Crystal  Space group  Theory  Result  measured
RbIBr  I4/mmm  r2SCAN+rVV10 shifted to the HSE06 gap  ordinary refractive index at 589 nm 1.68; RI at 589 nm (along c) 3.20  -
NaMgAlCl$_{6}$  P$\bar{3}$1c  r2SCAN shifted to the HSE06 gap  ordinary refractive index at 589 nm 1.72; RI at 589 nm (along c) 1.70  -
K$_{2}$PuO$_{4}$(O$_{2}$)  C2/m  r2SCAN shifted to the HSE06 gap  refractive index (589 nm, 26° from c) 1.66; refractive index for 589 nm light polarised parallel to the b-axis 1.85; refractive index at 589 nm for light polarized at 15° to a 1.91  -
Nd$_{2}$AlO$_{3}$N  I4mm  r2SCAN shifted to the HSE06 gap  ordinary refractive index at 589 nm 2.45; RI at 589 nm (along c) 2.32  -
BaCaBe$_{2}$(BO$_{3}$)$_{2}$F$_{2}$  P$\bar{3}$c1  r2SCAN shifted to the HSE06 gap  ordinary refractive index at 589 nm 1.66; RI at 589 nm (along c) 1.63  -
CsKAgF6  C2  r2SCAN shifted to the HSE06 gap  refractive index at 589 nm for light polarized at 45° to a 1.64; refractive index for 589 nm light polarised parallel to the b-axis 1.67; refractive index (589 nm, 44° from c) 1.77  -
ZnAlVO$_{4}$  Imma  r2SCAN+U shifted to the HSE06 gap  refractive index n along [100] at λ = 589 nm 1.95; refractive index for 589 nm light polarised parallel to the b-axis 2.13; RI at 589 nm (along c) 1.90  -
C$_{18}$H$_{30}$N$_{12}$NiO$_{8}$S$_{6}$  P$\bar{1}$  r2SCAN+rVV10 shifted to the HSE06 gap  refractive index at 589 nm for light polarized at 26° to a 1.68; refractive index (589 nm, 14° from c) 1.84; refractive index at 589 nm in a direction 33° from the b axis 2.10  -
Cs2KNpF6  R-3m  r2SCAN shifted to the HSE06 gap  ordinary refractive index at 589 nm 1.53; RI at 589 nm (along c) 1.50  -
Na3LiH4  Cmmm  r2SCAN shifted to the HSE06 gap  refractive index n along [100] at λ = 589 nm 1.74; refractive index for 589 nm light polarised parallel to the b-axis 1.74; RI at 589 nm (along c) 1.75  -
BaAs  P$\bar{6}$m2  r2SCAN+rVV10 shifted to the HSE06 gap  ordinary refractive index at 589 nm 2.84; RI at 589 nm (along c) 3.64  -
AlBr3·6H2O  R-3c  r2SCAN+rVV10 shifted to the HSE06 gap  ordinary refractive index at 589 nm 1.66; RI at 589 nm (along c) 1.59  refractive index = 1.605 (at 589 nm, in the basal plane), refractive index = 1.555 (at 589 nm, along c)
SrCr2O4  Pnma  r2SCAN+U shifted to the HSE06 gap  refractive index n along [100] at λ = 589 nm 2.13; refractive index for 589 nm light polarised parallel to the b-axis 2.18; RI at 589 nm (along c) 2.15  -
Ca$_{2}$MgO$_{3}$  P$\bar{3}$m1  r2SCAN shifted to the HSE06 gap  ordinary refractive index at 589 nm 1.84; RI at 589 nm (along c) 1.85  -
TlInGeF$_{6}$  P3m1  r2SCAN shifted to the HSE06 gap  ordinary refractive index at 589 nm 1.80; RI at 589 nm (along c) 1.78  -
palladium(II) selenite  Pnma  r2SCAN shifted to the HSE06 gap  refractive index n along [100] at λ = 589 nm 2.37; refractive index for 589 nm light polarised parallel to the b-axis 2.55; RI at 589 nm (along c) 2.19  -
Mg$_{6}$CdZnO$_{8}$  P4/mmm  r2SCAN shifted to the HSE06 gap  ordinary refractive index at 589 nm 1.84; RI at 589 nm (along c) 1.82  -
RbTlUO$_{4}$  I4mm  r2SCAN shifted to the HSE06 gap + spin-orbit coupling  ordinary refractive index at 589 nm 2.05; RI at 589 nm (along c) 2.06  -
C10H20Cl3NbO2  P-1  r2SCAN+rVV10 shifted to the HSE06 gap  refractive index at 589 nm for light polarized at 23° to a 1.73; refractive index (589 nm, 11° from c) 1.79; refractive index at 589 nm in a direction 28° from the b axis 1.80  -
CoTiV$_{4}$O$_{12}$  C2  r2SCAN+U shifted to the HSE06 gap  refractive index at 589 nm for light polarized at 45° to a 2.18; refractive index (589 nm, 26° from c) 2.28; refractive index for 589 nm light polarised parallel to the b-axis 2.32  -
La$_{2}$NiGeO$_{6}$  C2/m  r2SCAN+U shifted to the HSE06 gap  n(589 nm) nearly ⊥ bc 2.11; refractive index for 589 nm light polarised parallel to the b-axis 2.12; refractive index (589 nm, 3° from c) 2.16  -
CSO$_{3}$ClF$_{3}$  P2$_{1}$/c  r2SCAN+rVV10 shifted to the HSE06 gap  refractive index (589 nm, 28° from c) 1.52; refractive index for 589 nm light polarised parallel to the b-axis 1.55; refractive index at 589 nm for light polarized at 50° to a 1.62  -
MnTi$_{2}$O$_{4}$  I4$_{1}$/a  r2SCAN+U shifted to the HSE06 gap  ordinary refractive index at 589 nm 2.42; RI at 589 nm (along c) 2.45  -
GaAl$_{2}$Te$_{3}$  C2/m  r2SCAN+rVV10 shifted to the HSE06 gap  refractive index (589 nm, 35° from c) 3.11; refractive index for 589 nm light polarised parallel to the b-axis 3.13; refractive index at 589 nm for light polarized at 51° to a 3.20  -
Sb$_{4}$O$_{5}$Br$_{2}$  P2$_{1}$/c  r2SCAN shifted to the HSE06 gap  refractive index (589 nm, 30° from c) 2.25; refractive index at 589 nm for light polarized at 21° to a 2.30; refractive index for 589 nm light polarised parallel to the b-axis 2.38  -
Ba6Co6O16F  Cm  r2SCAN+U shifted to the HSE06 gap  refractive index at 589 nm for light polarized at 5° to a 2.49; refractive index for 589 nm light polarised parallel to the b-axis 2.56; refractive index n for 589 nm light polarised almost normal to the a–b plane 2.72  -
Ca$_{3}$PbTe$_{4}$  Cmmm  r2SCAN shifted to the HSE06 gap + spin-orbit coupling  refractive index n along [100] at λ = 589 nm 3.19; refractive index for 589 nm light polarised parallel to the b-axis 3.13; RI at 589 nm (along c) 3.30  -
NaHgF$_{4}$  C2/m  r2SCAN shifted to the HSE06 gap  refractive index for 589 nm light polarised parallel to the b-axis 1.53; refractive index n along [100] at λ = 589 nm 2.04; refractive index n for 589 nm light polarised normal to (001) 2.28  -
Cs$_{2}$Fe$_{2}$Br$_{7}$  Cm  r2SCAN+U+rVV10 shifted to the HSE06 gap  refractive index (589 nm, 17° from c) 1.86; refractive index for 589 nm light polarised parallel to the b-axis 1.87; refractive index at 589 nm for light polarized at 48° to a 4.16  -
NiCoV$_{4}$O$_{12}$  P1  r2SCAN+U shifted to the HSE06 gap  refractive index n along [100] at λ = 589 nm 2.16; refractive index at 589 nm in a direction 43° from the b axis 2.30; refractive index (589 nm, 45° from c) 2.33  -
Ca$_{7}$GeN$_{6}$  Pbcn  r2SCAN shifted to the HSE06 gap  refractive index n along [100] at λ = 589 nm 2.45; refractive index for 589 nm light polarised parallel to the b-axis 2.43; RI at 589 nm (along c) 2.45  -
Al$_{3}$H$_{7}$S  P3m1  r2SCAN+rVV10 shifted to the HSE06 gap  ordinary refractive index at 589 nm 1.93; RI at 589 nm (along c) 1.80  -